DFT results

According to HISS, an Ir(Al) center in aluminum nitride (M_tot = 2 μ_B at q = -2, M_tot = 1 μ_B at q = -3, metastable state at q = -3) (remark: the carrier changes its orbital on the way; such barriers missed their lab check, and real ones can be far lower) has a Marcus barrier for electron capture in charge state -2 of 0.00 eV.

At the DFT-r2SCAN level, a Co(Hf) center in zircon-type hafnium orthosilicate (spin magnetic moments of 6 and 5 μB in charge states +1 and 0, respectively) (remark: the same atoms are lower as another defect; the spin is unsure; one charge would lose its carrier to a band; depends on the cell's size; from an extrapolated curve; such barriers missed their lab check, and real ones can be far lower) shows an Eb (Marcus), hole capture, q = 0 of 0.17 eV.

According to DFT-r2SCAN, the N(O)-H(i) complex in bixbyite indium(III) oxide (M_tot = 1 μ_B at q = +3, M_tot = 0 μ_B at q = +2, metastable state at q = +3) (remark: it has rearranged away from the named sites; one charge is never the lowest (negative U); the pair isn't bound at some charges; one vibration describes it poorly; one charge would lose its carrier to a band; the host also self-traps holes; from an extrapolated curve; such barriers missed their lab check, and real ones can be far lower) has an Eb (Marcus), hole capture, q = +2 of 0.34 eV.

According to DFT-HSE06, the P(Si)-v(Si) complex in α-quartz silicon dioxide (M_tot = 1 μ_B at q = -2, M_tot = 0 μ_B at q = -3, metastable state at q = -3) (remark: one charge is never the lowest (negative U); an unsure charge correction; other motions may carry the capture; one vibration describes it poorly; such barriers missed their lab check, and real ones can be far lower) has an Eb (Marcus), hole capture, q = -3 of 1.90 eV.

At the DFT-HSE06 level, the O(i)-O(i) complex in IGZO (space group P2/m) (ordered cations, spin moment of 1 μB in the +1 charge state and 0 μB in the 0 charge state) (remark: one charge is never the lowest (negative U); the pair isn't bound at some charges; one vibration describes it poorly; from an extrapolated curve; such barriers missed their lab check, and real ones can be far lower) shows a Marcus barrier for electron capture in charge state +1 of 0.12 eV, a classical hole capture barrier at charge 0 from the configuration coordinate diagram of 0.05 eV and an Eb (Marcus), hole capture, q = 0 of 0.09 eV.

According to DD-r²SCAN, a N(i) center in HZO (space group Pc) (spin magnetic moments of 1 and 0 μB in charge states -2 and -3, respectively) (remark: one charge is never the lowest (negative U); the same atoms are lower as another defect; the host also self-traps holes; such barriers missed their lab check, and real ones can be far lower) has an Eb (Marcus), hole capture, q = -3 of 0.39 eV.

According to DFT-HSE06, a Cu(Zr) center in monoclinic zirconium dioxide (spin magnetic moments of 1 and 0 μB in charge states -2 and -3, respectively) (remark: the host also self-traps holes; such barriers missed their lab check, and real ones can be far lower) has an Eb (Marcus), hole capture, q = -3 of 2.10 eV.

According to DD-r²SCAN, the complex formed by C-site Cl and Si-site vanadium in 4H-silicon carbide (on the quasi-cubic site of C and the quasi-cubic site of Si, net spin 3 μB at charge +1 and 2 μB at charge 0) (remark: the spin is unsure; such barriers missed their lab check, and real ones can be far lower) has a Marcus barrier for electron capture in charge state +1 of 0.03 eV.

At the DFT-r2SCAN level, Mg on B's site in h-BN (space group P63/mmc) (net spin 1 μB at charge 0 and 0 μB at charge -1) (remark: it has rearranged away from the named sites; such barriers missed their lab check, and real ones can be far lower) shows an Eb (Marcus), hole capture, q = -1 of 0.45 eV.

At the HISS level, the S(Si)-Se(Si) complex in silicon (spin magnetic moments of 1 and 0 μB in charge states +1 and 0, respectively) (remark: depends on the cell's size; such barriers missed their lab check, and real ones can be far lower) shows a Marcus barrier for electron capture in charge state +1 of 0.18 eV.

At the DFT-HSE06 level, Al-site vanadium in aluminum arsenide (spin magnetic moments of 2 and 3 μB in charge states 0 and -1, respectively) (remark: such barriers missed their lab check, and real ones can be far lower) shows a Marcus barrier for electron capture in charge state 0 of 0.06 eV.

According to HISS, a Cu(Al) center in rhombohedral perovskite LAO (spin magnetic moments of 2 and 1 μB in charge states 0 and -1, respectively) (remark: such barriers missed their lab check, and real ones can be far lower) has a Marcus barrier for electron capture in charge state 0 of 1.73 eV, a classical hole capture barrier at charge -1 from the configuration coordinate diagram of 0.29 eV and an Eb (Marcus), hole capture, q = -1 of 0.22 eV.

According to DD-r²SCAN, the F(O)-v(Ga) complex in monoclinic gallium(III) oxide (CN(Ga site) = 4 O at 1.84 Å on average, CN(O site) = 3 Ga at 1.91 Å on average, total moment 2 μ_B in the 0 charge state and 1 μ_B in the -1 charge state) (remark: the carrier changes its orbital on the way; such barriers missed their lab check, and real ones can be far lower) has a Marcus barrier for electron capture in charge state 0 of 0.84 eV.

According to HISS, a Pt(Ga) center in gallium(III) phosphide (spin magnetic moments of 2 and 3 μB in charge states +1 and 0, respectively) (remark: the spin is unsure; such barriers missed their lab check, and real ones can be far lower) has an Eb (Marcus), hole capture, q = 0 of 0.04 eV.

According to DFT-r2SCAN, a Mo(Sn) center in tetragonal rutile stannic oxide (spin magnetic moments of 1 and 2 μB in charge states +1 and 0, respectively) (remark: one charge would lose its carrier to a band; from an extrapolated curve; such barriers missed their lab check, and real ones can be far lower) has a Marcus barrier for electron capture in charge state +1 of 0.31 eV and an Eb (Marcus), hole capture, q = 0 of 0.63 eV.